Computed values

When calcium chloride [Fm-3m, no. 225] is calculated with B3PW91 (remark: doubtful: it includes the strain energy of another functional's geometry), the ΔE relative to Pnnm is 55.16 meV/atom.
We ran DFT-HSE06 on VW$_{2}$NbC$_{4}$ [Cmmm, no. 65] and found that its V/N is 10.0 Å³/atom.
We ran r2SCAN+SOC on BeZnSn2P2As2 [P1] (on the lattice of BeZnGe2P2As2) and found that its computed bandgap is 0.90 eV.
When CaLiAs [I4/mmm, no. 139] is calculated with DFT-HSE06, the K$_{0}$ is 44 GPa.
We ran TPSS on Sr2Ca2Ru4SiGe3 [I4mm] and found that its computed bandgap is 0.00 eV.
When PbSnSSe [P2/m, no. 10] (uniaxial [100] strain of -1%) is calculated with DFT (LDA), the V/N is 25.7 Å³/atom.
When ZrRu$_{2}$Sn [Fm-3m, no. 225] ((001)-plane biaxial strain: -0.5%) is calculated with DFT-HSE06 (remark: doubtful), the computed smallest direct gap is 0.496 eV.
We ran GW (G0W0@HSE06) on Ba2Ta2O7 [Imma] and found that its computed smallest direct gap is 5.253 eV.
We ran PBEsol+D3(BJ) on Ba$_{3}$SnS$_{4}$ [Pmm2, no. 25] (pressurized to 8 GPa) and found that its V/N is 24.2 Å³/atom.
When ZnTlAlSeTe$_{3}$ [P1, no. 1] is calculated with DFT-PBEsol, the V/N is 30.1 Å³/atom.
We ran SCAN on WRu$_{4}$Al$_{3}$ [Pmmm, no. 47] and found that its V/N is 13.5 Å³/atom.
When La2Ru2GeSi [P4mm] is calculated with DFT-HSE06, the lowest Γ-point phonon frequency excluding acoustic modes (imaginary reported as negative) is 98.33 1/cm.